Calculated properties

- rhombohedral Cd₅Mg₂Se₂Te₅ (space group #160): r2SCAN formation energy from the elements -0.76 eV/atom
- cubic CaO₂ (space group #225): HSE06 (remark: doubtful: it includes the strain energy of another functional's geometry) formation energy from the elements -0.68 eV/atom; vs experimental value: CaO2 (CaC2 type, I4/mmm): formation enthalpy -157.5 kcal/mol, or -2.277 eV/atom (298 K)
- rhombohedral Sn₅STe₄ (space group #166): PET-OMat-S (machine-learned potential) formation energy from the elements -0.31 eV/atom
- cubic MoRu₂Zn (space group #225): vdW-DF3-opt1 formation energy from the elements -0.06 eV/atom
- tetragonal NbCo₃Si₂ (space group #123): GAM (remark: doubtful: it includes the strain energy of another functional's geometry) formation energy from the elements -0.74 eV/atom
- tetragonal AuIn₃As₂S₂ (space group #115): r2SCAN formation energy from the elements -0.38 eV/atom
- orthorhombic TaCoSi (space group #63): PET-OMat-S (machine-learned potential) formation energy from the elements -0.64 eV/atom
- Cs2TlGaCl6 (space group P4/mmm): PBEsol formation energy from the elements -1.38 eV/atom